α-cristobalite SiO2(101) with a single-silanol density of 4.9 nm⁻², band of the bend of OH bonded to Ru (mixed with the torsion of OH bonded to Si; one mode per cell) at the reacting site after the step O-Ru(C5H5)(CO)2* + H2O → O-Ru(OH)(CO)2* + CpH (earlier: RuCpEt(CO)2 binds at O-H and loses Et as C2H6), simulation cell of 1.6 nm² by PBEsol (remark: such values missed their lab check in r2SCAN+rVV10; the product may have lower forms) => harmonic wavenumber 819 cm-1